Calculated properties

LAK on r2SCAN geometries gives a Zn atom (bonded to 4 O; 3.85 Å from the defect) (the higher in coupling of 2 such) at an O vacancy (charge 0; the missing O was bonded to 4 Zn; nearest metals Zn at 1.3 Å, Zn at 1.7 Å, Zn at 1.8 Å, Zn at 2.9 Å and Zn at 3.5 Å) in a-Ga-Zn-O (cation ratio Ga:Zn = 1:5) (remark: such values missed their lab check; a learned potential made the glass) a C_Q (e²qQ/h) of ⁶⁷Zn of 20.1 MHz. HSE06 on r2SCAN geometries gives a Zn atom (bonded to 4 O; 3.68 Å from the defect) at interstitial H (charge -1; as H on metal; nearest metals In at 1.8 Å, Zn at 2.7 Å, In at 2.8 Å, Zn at 2.9 Å and Zn at 2.9 Å) in a-In-Zn-O (cation ratio In:Zn = 1:5) (remark: such values missed their lab check; a learned potential made the glass; usually not the lowest form at this charge; includes a lasting rearrangement of the glass; the sign means little, as η is near 1) a C_Q (e²qQ/h) of ⁶⁷Zn of 7.1 MHz. r²SCAN predicts that a Zn atom (bonded to 5 O at 1.97 to 2.46 Å) in a-In-Zn-O (cation ratio In:Zn = 2:1) (quenched structure 8, no defects) (remark: such values missed their lab check; a learned potential made the glass) has a C_Q (e²qQ/h) of ⁶⁷Zn of -10.8 MHz and an electric-field-gradient (EFG) asymmetry η of 0.47. r²SCAN predicts that a Zn atom (bonded to 4 O at 1.98 to 2.06 Å) in a-In-Zn-O (cation ratio In:Zn = 1:2) (quenched structure 6, no defects) (remark: such values missed their lab check; a learned potential made the glass) has a C_Q (e²qQ/h) of ⁶⁷Zn of 15.8 MHz and an electric-field-gradient (EFG) asymmetry η of 0.82. r²SCAN predicts that a Zn atom (bonded to 3 O; to 4 O without the defect; 1.63 Å from the defect) at an O vacancy with one H 3.9 Å away (charge -1; as H on metal; the missing O was bonded to 4 Zn; the metals nearest to the vacant site are Zn at 1.6 Å, Zn at 1.8 Å, Zn at 1.9 Å, Zn at 2.1 Å and Zn at 2.9 Å) in a-Ga-Zn-O (cation ratio Ga:Zn = 1:2) (remark: such values missed their lab check; a learned potential made the glass; it may ionize in a larger cell; metals trap two of the electrons, and in HSE06 such forms are almost never as stable as charge +1) has a C_Q (e²qQ/h) of ⁶⁷Zn of -14.1 MHz and an electric-field-gradient (EFG) asymmetry η of 0.74. HSE06 on r2SCAN geometries predicts that a Zn atom (bonded to 3 O; 3.41 Å from the defect) at an O vacancy (charge +2; the missing O was bonded to 1 In and 3 Zn; nearest metals Zn at 2.0 Å, Zn at 2.0 Å, In at 2.4 Å, Zn at 2.5 Å and Zn at 2.9 Å) in amorphous multicomponent oxide with In, Ga and Zn cations in a mole ratio of 1:3:6 (remark: such values missed their lab check; a learned potential made the glass) has a C_Q (e²qQ/h) of ⁶⁷Zn of 56.8 MHz. HSE06 on r2SCAN geometries gives a Zn atom (bonded to 4 O; 3.73 Å from the defect) at an O vacancy (charge 0; the missing O was bonded to 3 Ga; nearest metals Ga at 1.2 Å, Ga at 1.7 Å, Ga at 3.0 Å, Zn at 3.1 Å and Ga at 3.5 Å) in amorphous multicomponent oxide with In, Ga and Zn cations in a mole ratio of 1:4:1 (remark: such values missed their lab check; a learned potential made the glass) a C_Q (e²qQ/h) of ⁶⁷Zn of 19.2 MHz. HSE06 on r2SCAN geometries gives a Zn atom (bonded to 4 O; 2.44 Å from the defect) at an O vacancy (charge +2; the missing O was bonded to 1 Ga and 3 Zn; nearest metals Ga at 2.1 Å, Zn at 2.2 Å, Zn at 2.3 Å, Zn at 2.4 Å and Zn at 3.7 Å) in a-Ga-Zn-O (cation ratio Ga:Zn = 1:1) (remark: such values missed their lab check; a learned potential made the glass) a C_Q (e²qQ/h) of ⁶⁷Zn of 44.9 MHz. r²SCAN gives a Zn atom (bonded to 5 O; 3.96 Å from the defect) at interstitial H (charge -1; as H on metal; nearest metals Zn at 1.6 Å, Zn at 1.7 Å, In at 3.3 Å, Zn at 3.5 Å and In at 3.6 Å) in a-In-Zn-O (cation ratio In:Zn = 1:1) (remark: such values missed their lab check; a learned potential made the glass; usually not the lowest form at this charge; the sign means little, as η is near 1) a C_Q (e²qQ/h) of ⁶⁷Zn of -18.6 MHz and an electric-field-gradient (EFG) asymmetry η of 0.92. HSE06 on r2SCAN geometries predicts that a Zn atom (bonded to 4 O at 1.92 to 1.96 Å) in a-Ga-Zn-O (cation ratio Ga:Zn = 2:1) (quenched structure 7, no defects) (remark: such values missed their lab check; a learned potential made the glass) has a C_Q (e²qQ/h) of ⁶⁷Zn of 24.9 MHz. HSE06 on r2SCAN geometries gives a Zn atom (bonded to 4 O; 3.47 Å from the defect) at an O vacancy with one H 4.2 Å away (charge -1; as H on metal; the missing O was bonded to 1 In and 3 Zn; the metals nearest to the vacant site are Ga at 1.5 Å, In at 1.8 Å, Zn at 2.5 Å, Zn at 2.6 Å and Zn at 3.3 Å) in amorphous In-Ga-Zn oxide (In:Ga:Zn = 1:1:4) (remark: such values missed their lab check; a learned potential made the glass; metals trap two of the electrons, and in HSE06 such forms are almost never as stable as charge +1; the sign means little, as η is near 1) a C_Q (e²qQ/h) of ⁶⁷Zn of 17.7 MHz. r²SCAN predicts that a Zn atom (bonded to 4 O; 2.53 Å from the defect) at an O vacancy with one H 3.2 Å away (charge -1; as H on metal; the missing O was bonded to 4 Zn; the metals nearest to the vacant site are Zn at 1.5 Å, Zn at 1.6 Å, Zn at 2.0 Å, Zn at 2.7 Å and Zn at 3.2 Å) in amorphous In-Zn oxide (In:Zn = 1:3) (remark: such values missed their lab check; a learned potential made the glass; it may ionize in a larger cell; metals trap two of the electrons, and in HSE06 such forms are almost never as stable as charge +1) has a C_Q (e²qQ/h) of ⁶⁷Zn of 20.0 MHz and an electric-field-gradient (EFG) asymmetry η of 0.61. r²SCAN predicts that a Zn atom (neighbours O at 1.94, 1.98 and 2.03 Å; H at 1.74 Å; nearest metal Zn at 3.01 Å; 1.74 Å from the defect) at an O vacancy holding one H (charge +1; as H on metal; the missing O was bonded to 4 Zn; nearest metals Zn at 1.9 Å, Zn at 1.9 Å, Zn at 1.9 Å, Zn at 2.2 Å and Ga at 3.4 Å) in amorphous multicomponent oxide with In, Ga and Zn cations in a mole ratio of 5:1:6 (remark: such values missed their lab check; a learned potential made the glass) has a C_Q (e²qQ/h) of ⁶⁷Zn of -12.6 MHz and an electric-field-gradient (EFG) asymmetry η of 0.42. LAK on r2SCAN geometries gives a Zn atom (bonded to 5 O; 2.84 Å from the defect) at an O vacancy (charge 0; the missing O was bonded to 2 Ga and 1 Zn; nearest metals Ga at 1.3 Å, Zn at 1.9 Å, Ga at 2.7 Å, Zn at 2.8 Å and In at 3.4 Å) in amorphous multicomponent oxide with In, Ga and Zn cations in a mole ratio of 2:1:2 (remark: such values missed their lab check; a learned potential made the glass; includes a lasting rearrangement of the glass) a C_Q (e²qQ/h) of ⁶⁷Zn of 23.8 MHz. LAK on r2SCAN geometries gives a Zn atom (bonded to 4 O; 3.50 Å from the defect) at an O vacancy (charge 0; the missing O was bonded to 3 In; nearest metals In at 1.9 Å, In at 1.9 Å, In at 2.3 Å, Zn at 3.5 Å and Zn at 3.5 Å) in amorphous In-Ga-Zn oxide (In:Ga:Zn = 3:1:2) (remark: such values missed their lab check; a learned potential made the glass; the sign means little, as η is near 1) a C_Q (e²qQ/h) of ⁶⁷Zn of 21.4 MHz. LAK on r2SCAN geometries gives a Zn atom (bonded to 5 O; 3.40 Å from the defect) at an O vacancy (charge 0; the missing O was bonded to 1 In and 2 Zn; nearest metals Zn at 1.2 Å, In at 1.8 Å, Zn at 2.5 Å, Zn at 3.3 Å and Zn at 3.3 Å) in amorphous In-Ga-Zn oxide (In:Ga:Zn = 2:1:3) (remark: such values missed their lab check; a learned potential made the glass) a C_Q (e²qQ/h) of ⁶⁷Zn of -6.4 MHz. HSE06 on r2SCAN geometries predicts that a Zn atom (bonded to 4 O at 1.92 to 2.03 Å) in amorphous multicomponent oxide with In, Ga and Zn cations in a mole ratio of 1:3:2 (quenched structure 6, no defects) (remark: such values missed their lab check; a learned potential made the glass) has a C_Q (e²qQ/h) of ⁶⁷Zn of 14.5 MHz. r²SCAN gives a Zn atom (with a share of the trapped electrons; neighbours O at 2.02, 2.06 and 2.10 Å; nearest metal Ga at 2.71 Å; 1.48 Å from the defect) at an O vacancy (charge 0; the missing O was bonded to 2 In, 1 Ga and 1 Zn; nearest metals Zn at 1.5 Å, Ga at 1.7 Å, In at 2.2 Å, In at 2.7 Å and In at 3.2 Å) in amorphous multicomponent oxide with In, Ga and Zn cations in a mole ratio of 3:2:1 (remark: such values missed their lab check; a learned potential made the glass) a C_Q (e²qQ/h) of ⁶⁷Zn of 10.9 MHz and an electric-field-gradient (EFG) asymmetry η of 0.45. LAK on r2SCAN geometries predicts that a Zn atom (neighbours O at 1.91, 1.98 and 2.05 Å; H at 1.62 Å; nearest metal Zn at 2.76 Å; 1.62 Å from the defect) at an O vacancy with one H 2.6 Å away (charge -1; as H on metal; the missing O was bonded to 2 In and 2 Zn; the metals nearest to the vacant site are In at 1.6 Å, In at 2.0 Å, Zn at 2.2 Å, Zn at 2.3 Å and Ga at 3.4 Å) in InGaZnO₄ (amorphous, low density, 5.24 g/cm³) (remark: such values missed their lab check; a learned potential made the glass; metals trap two of the electrons, and in HSE06 such forms are almost never as stable as charge +1; the sign means little, as η is near 1) has a C_Q (e²qQ/h) of ⁶⁷Zn of 24.0 MHz and an electric-field-gradient (EFG) asymmetry η of 0.87. r²SCAN predicts that a Zn atom (bonded to 5 O; 3.13 Å from the defect) at interstitial H (charge +1; as a hydroxyl; nearest metals Ga at 2.4 Å, Ga at 2.4 Å, Ga at 2.6 Å, Zn at 2.7 Å and Zn at 3.1 Å) in amorphous Ga-Zn oxide (Ga:Zn = 5:1) (remark: such values missed their lab check; a learned potential made the glass) has a C_Q (e²qQ/h) of ⁶⁷Zn of -26.3 MHz and an electric-field-gradient (EFG) asymmetry η of 0.57. HSE06 on r2SCAN geometries gives a Zn atom (bonded to 5 O; 3.00 Å from the defect) at interstitial H (charge -1; as H on metal; nearest metals Zn at 1.7 Å, Zn at 1.8 Å, Zn at 2.8 Å, Zn at 3.0 Å and In at 3.0 Å) in amorphous In-Ga-Zn oxide (In:Ga:Zn = 1:1:2) (remark: such values missed their lab check; a learned potential made the glass; usually not the lowest form at this charge) a C_Q (e²qQ/h) of ⁶⁷Zn of 15.4 MHz.